| formula | symmetry | experiment | method | result |
|---|---|---|---|---|
| NbSCl3 | P2/c | - | hybrid DFT (HSE06) | calculated least direct gap 2.06 eV |
| N4H4Cl4 | P-1 | - | r2SCAN+rVV10 | calculated least direct gap 2.07 eV |
| NaYSi2O8H4 | P1 | - | hybrid DFT (HSE06) | calculated least direct gap 7.12 eV; density 3.27 g/cm³ |
| WLi2SiO6 | R3 | - | hybrid DFT (HSE06) | calculated least direct gap 4.65 eV |
| thallous fluoride (TlF) | P4/nmm | - | hybrid DFT (HSE06) | calculated least direct gap 3.85 eV |
| Lu4V3ReO14 | R-3m | - | PBE0 | calculated least direct gap 2.28 eV; density 8.48 g/cm³ |
| FeMnMgF6 | C2/m | - | r2SCAN+U | calculated least direct gap 3.28 eV |
| cubic potassium hexachlorotellurate(IV) | Fm-3m | - | hybrid DFT (HSE06) | calculated least direct gap 3.42 eV |
| BiLuO3 | Cmc21 | - | r2SCANh | calculated least direct gap 3.64 eV; density 9.78 g/cm³ |
| CuAuI4 | C2/c | - | hybrid DFT (HSE06) | calculated least direct gap 1.35 eV; density 5.20 g/cm³; energy above competing phases -1 meV/atom |
| Na4MgC4N4 | I4mm | - | hybrid DFT (HSE06) | calculated least direct gap 6.07 eV |
| Sn2RbCsO3 | R-3m | - | hybrid DFT (HSE06) | calculated least direct gap 1.69 eV |
| CrAlTlF7 | Cmcm | - | hybrid DFT (HSE06) | calculated least direct gap 5.16 eV |
| CaC2-type barium dioxide | - | - | DFT (r2SCAN) | calculated least direct gap 2.69 eV |
| VKB2O6 | Cm | - | hybrid DFT (HSE06) | calculated least direct gap 4.05 eV |
| BaSi2O5 | Cmc21 | - | DFT-PBE | calculated least direct gap 4.54 eV |
| palladium dichloride (PdCl2) | Imma | - | hybrid DFT (HSE06) | calculated least direct gap 1.17 eV |
| Sr4Cs2I9 | P-1 | - | hybrid DFT (HSE06) | calculated least direct gap 0.82 eV; calculated band gap with spin-orbit coupling 0.77 eV |
| delta-CsPbI3 | Pnma | - | hybrid DFT (HSE06) | calculated least direct gap 3.25 eV |
| CdCaB2O5 | P21/c | - | r2SCANh | calculated least direct gap 4.76 eV; density 4.01 g/cm³; energy above competing phases 6 meV/atom |
| Fe3Co2Cs3O10 | C2 | - | r2SCAN+U | calculated least direct gap 1.37 eV |
| Au2MnO4 | I41/a | - | r2SCAN+U | calculated least direct gap 1.22 eV |
| GeSi2O6 | I-42m | - | DFT-PBE | calculated least direct gap 4.86 eV |
| diamond cubic elemental silicon | - | smallest direct gap = 3.4 eV (300 K) | hybrid DFT (HSE06) | calculated least direct gap 3.31 eV |